DFT results

H/Si(100)-(2×1) (1 H per dimer atom, then H → Br at 3.4 nm⁻²), recoil ejection of SiBr from the surface, 1.18 nm² cell, 0 K, one simulation of a 19.03 eV kick along the outward normal to the whole SiBr unit, which is anchored by 3 Si-Si bonds and whose Si sits 2.07 Å below the top atom by r2SCAN molecular dynamics → net potential-energy increase ΔEp after 9.03 fs 0.93 eV, net potential-energy increase ΔEp after 18.41 fs 2.67 eV, net potential-energy increase ΔEp after 28.05 fs 4.40 eV, net potential-energy increase ΔEp after 38.02 fs 5.59 eV, net potential-energy increase ΔEp after 50.13 fs 6.62 eV, net potential-energy increase ΔEp after 60.99 fs 7.48 eV
fluorinated monoclinic HfO2(-111) with 18.3 × 10¹⁴ F atoms/cm², one impact of a neutral 5 eV Cl atom, normal incidence, aimed 0.1 Å from the highest Hf atom, on a line passing 0.54 Å from an F 1.8 Å above the top and 0.10 Å from an Hf at the top, slab at 0 K, depths below the host's highest atom, negative above it by r2SCAN molecular dynamics (remark: the total energy wasn't well conserved; one trajectory, not a mean) → net potential-energy increase ΔEp after 1.3 fs -0.05 eV, net potential-energy increase ΔEp after 13.3 fs -0.07 eV, net potential-energy increase ΔEp after 25.4 fs 0.53 eV, net potential-energy increase ΔEp after 35.6 fs 2.11 eV, net potential-energy increase ΔEp after 42.8 fs 1.72 eV, net potential-energy increase ΔEp after 72 fs 2.50 eV
α-SiO2(0001) (quartz) with 9.7 geminal Si–OH per nm², one impact of a neutral 25 eV Ar atom, incident along the normal, aimed at a point 0.1 Å from the highest Si atom, on a line that passes 1.36 Å from O at the top and 1.42 Å from O 0.2 Å below the top, slab at 0 K, depths below the host's highest atom, negative above it by r2SCAN molecular dynamics (remark: the total energy wasn't well conserved; one trajectory, not a mean) → net potential-energy increase ΔEp after 60.6 fs 12.93 eV, net potential-energy increase ΔEp after 84.6 fs 14.11 eV, net potential-energy increase ΔEp after 108.6 fs 12.98 eV, net potential-energy increase ΔEp after 132.6 fs 12.36 eV, net potential-energy increase ΔEp after 156.2 fs 9.61 eV, net potential-energy increase ΔEp after 197.2 fs 10.17 eV
H/Si0.5Ge0.5(100)-(2×1) (1 H per dimer atom) + HF (3.3 nm⁻²), recoil ejection of SiHF from the surface, one run with SiHF recoiling as a unit at an initial 5.479 eV along the outward normal, bound to the surface by 2 Si–Ge bonds, its Si starting 3.13 Å below the uppermost atom, 1.22 nm² supercell at 0 K by r2SCAN molecular dynamics → net potential-energy increase ΔEp after 212.54 fs 4.07 eV, net potential-energy increase ΔEp after 275.54 fs 4.30 eV, net potential-energy increase ΔEp after 340.04 fs 4.39 eV
N-modified Mo(110) (3.6 N nm⁻² added to the bare surface), recoil ejection of MoN from the surface, MoN with its shared ligands kicked outward normal to the surface, its Mo bonded to 10 surface Mo atoms and its N atoms making 2 bonds to surface Mo, Mo 1.08 Å under the uppermost atom, 0.84 nm², 0 K, one run at 10.93 eV recoil by r2SCAN molecular dynamics → net potential-energy increase ΔEp after 13.41 fs 1.58 eV, net potential-energy increase ΔEp after 26.56 fs 3.12 eV, net potential-energy increase ΔEp after 40.89 fs 3.84 eV, net potential-energy increase ΔEp after 59.49 fs 5.55 eV, net potential-energy increase ΔEp after 78.94 fs 6.28 eV, net potential-energy increase ΔEp after 101.29 fs 7.60 eV
O-modified Al(110) (2.2 O nm⁻² added to the bare surface), recoil ejection of AlO from the surface, AlO incl. shared ligands, outward surface-normal recoil of 8.59 eV (one trajectory), 6 Al-Al, 1 Al-O, 2 O-Al surface bonds, Al 1.29 Å below the top atom, 0.90 nm² cell, 0 K by r2SCAN molecular dynamics → net potential-energy increase ΔEp after 8.66 fs 1.05 eV, net potential-energy increase ΔEp after 17.92 fs 1.58 eV, net potential-energy increase ΔEp after 29.14 fs 2.80 eV, net potential-energy increase ΔEp after 40.02 fs 3.61 eV, net potential-energy increase ΔEp after 53.2 fs 4.69 eV, net potential-energy increase ΔEp after 69.17 fs 4.77 eV